{"compound": "wurtzite GaN", "space_group": "P63mc", "system": "Fe on Ga's site next to interstitial H, charge 0, Cs symmetry, local vibrational mode: the highest of 4, mainly a stretch of N-H", "method": "r²SCAN", "H→D isotope shift of the defect's harmonic vibrational frequency [cm-1]": -859.5, "harmonic frequency ratio r = ω(H)/ω(D) for deuterium substitution of the defect's hydrogen": 1.374, "harmonic ¹⁴N → ¹⁵N isotope shift for an N atom 1.03 Å from the defect H atom [cm-1]": -6.1}
{"compound": "3C-GaP", "system": "point defect Si_Ga, charge +1, atom: P with 1 Si at 2.28 Å and 3 Ga at 2.40 Å, 2.3 Å from the defect", "method": "r²SCAN", "P Bader charge q (ground state) [e]": -1.03, "defect-induced change in the Bader charge on phosphorus [e]": -0.23}
{"compound": "OH-terminated amorphous SiO2 (4.1 OH/nm²)", "system": "reaction O-H* + SiMe3(NEt2) → O-SiMe2(NEt2)* + CH4 (first ligand exchange), 1.45 nm² cell", "method": "HSE06-D3(BJ)//r2SCAN+rVV10", "remark": "not checked against measurements; one patch of a glass that a learned potential made", "binding energy before reaction (negative if bound) [eV]": -1.12, "E_rxn (separated products vs. separated reactants) [eV]": -1.76, "reaction energy for the lowest-energy site found, between separated reactants and separated products [eV]": -2.13, "reaction energy ΔE, separated reactants → adsorbed products (before desorption) [eV]": -1.96, "desorption energy of the volatile product [eV]": 0.20}
{"compound": "the reaction RuCl(CO)3* → Ru(CO)3* + Cl* on Ru/Si-terminated CsCl-type RuSi(110)", "method": "rev-vdW-DF2", "remark": "this method missed its lab check", "energy barrier for the surface reaction from the adsorbed initial state [eV]": 0.59}